Crystal & System & Functional & Remark & Segregation energy from its most stable site in bulk Mo (negative if bound) (most stable site) [eV] \\
\hline
titanium in the core of the Σ = 19 (116)[1$\bar{1}$0] symmetric tilt CSL boundary in bcc molybdenum & with 1.63 solute atoms per square nanometre & RPBE & the same calculation in r2SCAN missed its lab check & -0.11 \\